r²SCAN run on tetragonal Cu5NiSn2 (No. 139) (remark: doubtful) finished: energy relative to the composition-weighted average of Ni3Sn and Cu3Sn in their Pm-3m forms = -1.885 meV atom⁻¹
GGA-PBEsol run on hexagonal CuLa2LiSi2 (No. 187) finished: incompressibility = 73 GPa
PET-OMat-S (machine-learned potential) run on orthorhombic CN2SiTa4 (No. 25) finished: volume = 12.6 Å³/atom
PET-OMAD-S (machine-learned potential) run on hexagonal calcium hydride, input structure: Cmcm, No. 63 finished: formation energy from the elements = -0.58 eV/atom; vs measured: CaH2 (Pnma): formation enthalpy = -186.2 kJ/mol, or -0.6433 eV/atom (298 K)